First-principles data

We ran PET-OMat-S (machine-learned potential) on BaZn4La [F-43m, no. 216] and found that its Hill-averaged shear modulus G_H is 15.86 GPa, its E_Hill is 41.85 GPa, its C11 is 64.80 GPa, its C12 is 25.61 GPa, its C44 is 13.76 GPa and its ν_VRH is 0.320.

When Sc2RuFe [P4/mmm, no. 123] is calculated with PET-OMat-S (machine-learned potential), the Hill-averaged shear modulus G_H is 38.88 GPa, the E_Hill is 96.88 GPa, the C11 is 124.3 GPa, the C12 is 41.61 GPa, the C13 is 32.64 GPa and the C33 is 111.2 GPa.